Simulation summary

Zr2Co2Au [P4/mbm], (100) surface, 10.3 Å film by DFT (PBEsol) → computed band gap 0.0 eV
Pd$_2$Al (001) [#62], film thickness 11.7 Å by r2SCAN meta-GGA → density of states within about 0.2 eV of the Fermi level 0.395 states/eV per atom
Cs$_2$HgClBr$_3$ (100) [#71], film thickness 5.4 Å by DFT (PBEsol) → computed band gap 1.8 eV
ZrNbW$_4$ [#216], Sc substituting for Zr, sublattice concentration 1/4 by HSE06 hybrid DFT → density of states within about 0.4 eV of the Fermi level 0.344 states/eV per atom
Ag$_3$Sc$_2$AlO$_6$ [#12] by r²SCAN+rVV10 → onset of strong absorption (10 per μm) 3.195 eV, reflectance at 589 nm 18.48 %, refractive index at 589 nm 2.508, extinction coefficient at 589 nm 0.000, refractive index at 193 nm 1.402, extinction coefficient at 193 nm 0.982
ThCr2Si2-type NdCo2P2, (101)-oriented surface, slab thickness = 3.5 Å by DFT (PBEsol) → largest spin moment on one atom 3.169 μB
Ga$_3$Al$_4$PAs$_6$ [#8], neutral Al on the Ga site (next to 2 As and 2 P), calculated in a cell of 28 atoms by PBE0 → computed widest gap near the Fermi level 2.744 eV, computed gap between filled and empty levels 2.744 eV
Bi2As2Se3O4 [Amm2] by r²SCAN0 → computed band gap 1.4 eV
TaMo10 [C2/m], (110) surface, 12.4 Å film by r²SCAN+SOC → work function 4.0 eV
Cu$_2$LaSbO$_2$SSe [#44] by B3PW91 → computed band gap 2.6 eV
Ba$_2$CuO$_3$ [#71], Ti substituting for Ba, sublattice concentration 1/10 by AM05 → density of states within about 0.4 eV of the Fermi level 0.280 states/eV per atom, net spin moment of the cell 0.022 μB, largest spin moment on one atom 0.004 μB
Cd3PtAu2 [P4/mmm] by PET-OMat-S (machine-learned potential) → volume 19 Å³ per atom
HfV$_8$Mo$_3$ [#156], Mn substituting for vanadium (site 4 of 4), sublattice concentration 1/24 by DFT (PBEsol) → substitution energy -0.4 eV
Mg$_2$Pd$_2$In$_3$ (110) [#12], film thickness 7.8 Å by HSE06 hybrid DFT → computed band gap 0.0 eV
BaCaAu2 [P4/mmm] by DFT (PBEsol) (remark: without LO-TO splitting) → highest zone-center phonon 181 cm⁻¹
Hf2Zr2S3Se5 [P1] by rVV10 → computed widest gap near the Fermi level 0.269 eV, computed gap between filled and empty levels 0.269 eV
TaNbMo2 [Cmm2], (010) surface, 4.6 Å film by HSE12 → density of states within about 0.2 eV of the Fermi level 0.714 states/eV per atom
InAu$_7$Ge$_2$ [#139] by MACE-MPA-0 (machine-learned potential) → volume 20 Å³ per atom
CoCuSn$_4$ [#123] by DFT (PBEsol) → volume 20 Å³ per atom
Sr$_2$Au$_4$AgGa$_3$ [#21] by HISS → density of states within about 0.4 eV of the Fermi level 0.355 states/eV per atom
Ti2ZnGe3, (110) film, about 8 Å thick (on the ordered crystal's own axes), with Mn for the outermost Ti by HSE06 hybrid DFT → magnetic moment 0.4 μB per atom
Hf5Se4 [I4/m], neutral Hf vacancy (12-fold site), 27-atom cell by HSE06 hybrid DFT → density of states within about 0.4 eV of the Fermi level 0.403 states/eV per atom
VPd5Cu4 [P4/mmm] by DFT (PBEsol) → volume 13 Å³ per atom
MgY2F8 [C2/m], (001) surface, 4.3 Å film by HISS → computed smallest direct gap 10.51 eV